| formula | case | theory | remark | log₁₀(k_−1/s⁻¹), reverse step, per site with θ = 1 for each reacting adsorbate, T = 300 °C | log₁₀ of the reaction probability per gas-surface collision at 300 °C, without blocking by the layer |
|---|---|---|---|---|---|
| the reaction H2* → 2 H* on Rh(111) precovered with 1.9 hfac per nm² | 1.57 nm² cell, hfac: hexafluoroacetylacetonate | harmonic transition-state theory on r2SCAN+rVV10//rev-vdW-DF2 | the same calculation in rev-vdW-DF2 missed its lab check on clean surfaces' barriers; the slab's lower magnetic state isn't used | 9.3 | 0.0 |